First-principles data

Q: What does HSE06 give for monoclinic ZnTlCsB2O5 (P21/c, no. 14)?
A: The computed minimum direct band gap is 4.74 eV.

Task: estimate the HSE06 result for orthorhombic Na2Si2O5 (disodium disilicate) (Aem2, no. 39).
Answer: computed minimum direct band gap 6.42 eV